First-principles data

| formula | system | functional | remark | thermodynamic threshold energy at 0 K [eV] |
|---|---|---|---|---|
| gas-phase ion-pair formation e⁻ + SiMeEt → SiEt⁺ + CH3⁻ + e⁻ | - | r2SCAN-D4//ωB97X-D3(BJ) | not checked against measurements | 9.91 |
| gas-phase dissociative electron attachment e⁻ + GaMe2(tBu) → GaMe2 + tBu⁻ | - | r2SCAN-D4//ωB97X-D3(BJ) | not checked against measurements | 2.65 |
| gas-phase dissociative ionization e⁻ + SbEtCl2 → SbEtCl⁺ + Cl + 2 e⁻ | - | PBE0-D3(BJ)//ωB97X-D3(BJ) | not checked against measurements | 11.26 |
| the gas-phase dissociative electron attachment e⁻ + ZnCl(hmds) → ZnCl⁻ + hmds | hmds: bis(trimethylsilyl)amido | PBE0-D3(BJ)//ωB97X-D3(BJ) | not checked against measurements | 1.73 |
| gas-phase dissociative electron attachment e⁻ + WO(OMe) → WO⁻ + OCH3 | - | B2GP-PLYP-D3(BJ)//ωB97X-D3(BJ) | not checked against measurements | 3.60 |
| ionizing collision of an electron with a free TiCl₃I molecule producing TiCl₃ + I⁺ + 2e | - | CCSD(T)//ωB97X-D3(BJ) | not checked against measurements; some of this molecule's thresholds have a large triples correction; includes a large, rough spin-orbit shift | 12.74 |
| gas-phase ion-pair formation e⁻ + MgCl(NMe2) → MgCl⁺ + NMe2⁻ + e⁻ | - | ωB97M-V//ωB97X-D3(BJ) | not checked against measurements | 10.04 |
| dissociative attachment process e + IrOBr₃ → O⁻ + IrBr₃ in the gas phase | - | B2GP-PLYP-D3(BJ)//ωB97X-D3(BJ) | not checked against measurements | 3.06 |
| gas-phase dissociative ionization e⁻ + AlCl3(NCMe) → AlCl2(NCMe)⁺ + Cl + 2 e⁻ | NCMe: acetonitrile | r2SCAN-D4//ωB97X-D3(BJ) | not checked against measurements | 10.99 |
| reaction ICl₃(g) + e⁻ → ICl₂⁻(g) + Cl(g) | - | r2SCAN-D4//ωB97X-D3(BJ) | not checked against measurements | -2.69 |
| dissociative electron ionisation of an isolated LaCl₃(NH₃) molecule into LaCl₃⁺, neutral NH₃ and 2 outgoing electrons | - | CCSD(T)//ωB97X-D3(BJ) | not checked against measurements | 11.43 |
| gas-phase dissociative electron attachment e⁻ + B(CH2Ph)Cl2 → BCl2 + CH2Ph⁻ | - | PBE0-D3(BJ)//ωB97X-D3(BJ) | not checked against measurements | 2.99 |
| gas-phase DEA pathway from CF₂CFCF₂ to the fragment anion CF₂⁻ and its neutral counterpart C₂F₃ | parent molecule: pentafluoroallyl radical | CCSD(T)//ωB97X-D3(BJ) | not checked against measurements | 3.01 |
| dissociative attachment process e + NbF₂Cl → Cl⁻ + NbF₂ in the gas phase | - | PBE0-D3(BJ)//ωB97X-D3(BJ) | not checked against measurements | 0.85 |
| gas-phase ion-pair formation e⁻ + TiCpBr2 → TiBr2⁺ + Cp⁻ + e⁻ | - | ωB97M-V//ωB97X-D3(BJ) | not checked against measurements | 10.23 |
| the gas-phase dissociative ionization e⁻ + IrI(CO) → Ir(CO)⁺ + I + 2 e⁻ | - | ωB97M-V//ωB97X-D3(BJ) | not checked against measurements; a ground state's spin is unsure | 10.74 |